- RbGd(SO4)2·H2O [P21/c]: r2SCAN shifted to the HSE06 gap real part of the refractive index for E ∥ b at 589 nm 1.56, refractive index at 589 nm in a direction 41° from the a axis 1.57, index of refraction at 589 nm for light polarized 11° from the c-axis 1.58